Simulation summary

r2SCAN meta-GGA run on CdS(000-1)–TaGe2 interface finished: interface energy per unit area = 1.09 J m⁻²
r²SCAN+rVV10 run on PdS2(001)/Bi2TeO6(010) stack finished: interfacial work of separation = 0.45 J m⁻², shortest interatomic distance across the interface = 2.78 Å, interface dipole (ID) = -0.88 eV
r²SCAN+rVV10 run on Re(0001)/HfSe3(001) stack finished: shortest interatomic distance across the interface = 2.54 Å, interface dipole (ID) = 0.16 eV
r²SCAN+rVV10 run on P-4m2 Ga2AsP(100) [zincblende (110)] on F-43m YNiBi(110) finished: interfacial work of separation = 1.44 J m⁻², shortest interatomic distance across the interface = 2.27 Å, interface dipole (ID) = 1.02 eV
r²SCAN+rVV10 run on P4/mcc NbTe4(100) on R-3m AgScO2(11-20) finished: shortest interatomic distance across the interface = 2.29 Å, interface dipole (ID) = 0.81 eV
r²SCAN with HSE06 band edges run on CdS(0001)–Er3Si5 interface (remark: this method failed a lab check: a barrier's change between two contacts on one III–V crystal; this method failed a lab check: a barrier's change between two nitrides or other such compounds on Si or Ge; 4f levels left out) finished: φBn = 0.47 eV, φBp = 1.70 eV
r2SCAN meta-GGA run on substitutional Sb on the Ge/Si site at the CoSi2(001)/Si0.5Ge0.5(001) interface, 0.81 x 10^14 cm^-2 (remark: a nearly equal site gives another shift; an idealized interface; this method failed its lab check) finished: ΔφBn, doped minus clean interface = -0.20 eV
r²SCAN+rVV10 run on InGaSb2(100) [zincblende (110)] grown on InSb(110) (remark: not checked against measurements) finished: valence band offset of InGaSb2 with respect to InSb = 0.07 eV, conduction band offset of InGaSb2 with respect to InSb = 0.04 eV